Calculated properties

| compound | space group | theory | theoretical band gap [eV] |
|---|---|---|---|
| Sr4BaTe5 | No. 139 | HSE06 hybrid DFT | 2.39 |